LDA gives ZrWSn2Se4S4 (C2/m) (+1.5% biaxial strain in the (100) plane) an atomic volume of 24 Å^3/atom.
PBEsol predicts that CdIn2Se4 (P-42m) (-3.6% uniaxial strain along [100]) has an atomic volume of 28 Å^3/atom.
PBEsol predicts that Mg3CuO4 (Pm-3m) has a K_0 of 171 GPa.
PBE predicts that tetragonal ordered Ba0.5Sr0.5HfO3 (P42/mcm, tetragonal) has a m_e* of 0.55 mₑ.
PBEsol gives tetragonal Se2 Zn3 (P4mm, tetragonal) a formation enthalpy of -0.1 eV/atom.
GLLB-SC gives TiSiC2 (P63mc) (-4.5% uniaxial strain along [1-100]) a hole conductivity effective mass (directional harmonic mean) of 0.687 mₑ.
PBE gives rhombohedral Bi1 Ga1 Pd3 S2 (R-3m, rhombohedral) (biaxially strained by -1.5% in the (10-10) plane) an average DOS within approximately ±0.2 eV of the Fermi level of 0.426 states/eV per atom, a strain energy of 2.785 meV per atom and an average in-plane stress (tensile positive) of -1.422 GPa.
PET-OMAD-S+D3(BJ) (machine-learned potential) predicts that orthorhombic O5 S1 Ti1 (Pnma, orthorhombic) (+1.5% [100]/[001] shear strain) has a strain energy of -0.212 meV per atom and a stress in shear of -0.127 GPa.
PBE gives monoclinic As1 S1 Se2 Tl3 (Cm, monoclinic) (under uniaxial strain of +1.6% in the [001] direction) an atomic volume of 31 Å^3/atom.
PBE gives GePb3C6 (R3m) a calculated VBM–CBM gap of 0.0 eV.
PET-OMat-S (machine-learned potential) gives trigonal ordered Mg0.25Zn0.75Se0.5Te0.5 (P3m1, trigonal) (biaxially strained by +2.4% in the (0001) plane) a strain energy of 8.404 meV per atom and an average in-plane stress (tensile positive) of 1.958 GPa.
PBE+D3(BJ) predicts that 1T-PtSe2 (P-3m1, trigonal) (biaxially strained by +0.8% in the (0001) plane) has an average DOS within approximately ±0.2 eV of the Fermi level of 0.240 states/eV per atom, a mean Fermi speed of 4.800 10⁵ m/s, a strain energy of 1.531 meV per atom and an average in-plane stress (tensile positive) of 1.535 GPa.